Simulation summary

Within r2SCAN with semicore states, a Ga atom (bonded to 4 O at 1.81 to 1.88 Å) (the lower in coupling of 2 such) in amorphous InGaZnO4 of low density (4.75 g/cm³) (defect-free, quenched sample 1) (remark: such values missed their lab check; a learned potential made the glass) is found to have a ⁷¹Ga QCC (C_Q) of -19.1 MHz.